DFT results

DFT-r2SCAN run on tetragonal FeSi2 (iron silicide) in #123, (001) face, film 10.2 angstroms in thickness finished: mean distance to the nearest neighbour = 2.359 Å, distance between the film's outermost nuclei = 8.146 Å, shortest distance between two atoms = 2.308 Å
DFT-r2SCAN run on Ca3Cu2 in P4/mbm, Zn substituting for Cu, 1 in 12 finished: substitution energy = -0.4 eV
DFT-r2SCAN run on tetragonal intermetallic Pt2NiAl3 in #115, Zn substitutional on Pt (Zn_Pt), on 1 of 8 sublattice sites finished: lattice constant a = 4.083 Å, lattice constant c = 5.917 Å, mean distance from the doped site to its 8 nearest neighbours = 2.515 Å, change in volume per atom = -0.161 %
DFT-HSE06 run on tetragonal CGe3Si4 in #115, As substitutional on Ge (As_Ge) (site 1 of 2), on 1 of 12 sublattice sites (remark: doubtful: it includes the strain energy of another functional's geometry) finished: substitution energy = 0.1 eV
AM05 run on orthorhombic La3ScO6 (lanthanum scandium oxide) in #38, neutral missing La atom (v_La) (site 2 of 2), 30-atom supercell, elemental reference states (remark: doubtful: it includes the strain energy of another functional's geometry) finished: formation energy = 13.0 eV
DFT-PBEsol run on Zn2In3AlO8 in R-3m, neutral O vacancy (next to 3 In and 1 Zn), 28-atom cell, from the pure elements finished: formation energy = 4.0 eV
rev-vdW-DF2+U run on tetragonal HoVO4 (holmium vanadium oxide) in #141, (100) face, film 7.1 angstroms in thickness (remark: doubtful: it includes the strain energy of another functional's geometry) finished: surface energy = -0.5 J/m²
AM05 run on monoclinic Ge2O7Y2 in #12 finished: formation energy = -2.5 eV per atom
DFT-r2SCAN run on trigonal ordered Hf0.25Zr0.75Sb0.5As0.5 in #156, neutral native Sb interstitial (Sb_i), calculated in a cell of 32 atoms finished: density of states within about 0.4 eV of the Fermi level = 0.385 states/eV per atom
DFT-PBEsol run on hexagonal ordered SrAuP0.5As0.5 in #187, neutral antisite P on the As sublattice (P_As), 24-atom supercell, elemental reference states finished: formation energy = -0.1 eV
r2SCAN+rVV10 run on rhombohedral AlLaO3, Ta substitutional on Al (Ta_Al), on 1 of 8 sublattice sites finished: substitution energy = 4.6 eV
DFT-PBEsol run on Ag3Al7, (110) film, about 12 Å thick ({551} on the underlying cubic axes) finished: work function = 4.1 eV
SevenNet-l3i5 (machine-learned potential) run on monoclinic Cu4Tl3InTe8 (copper thallium indium telluride) in #5 finished: transverse speed of sound in a polycrystal = 1.403 km/s, elastic Debye temperature = 148.3 K
MACE-MPA-0 (machine-learned potential) run on (010) monoclinic CNTa4 surface in #12, film 6.2 angstroms in thickness finished: surface energy = 2.7 J/m²
MACE-MPA-0 (machine-learned potential) run on monoclinic intermetallic Nb8V2Mo in #12 (remark: without LO-TO splitting) finished: highest zone-center phonon = 215 cm⁻¹
v2-sregTM run on Y2PdAg in P4/mmm finished: density of states within about 0.2 eV of the Fermi level = 0.791 states/eV per atom, mean Fermi velocity = 4.687 10⁵ m/s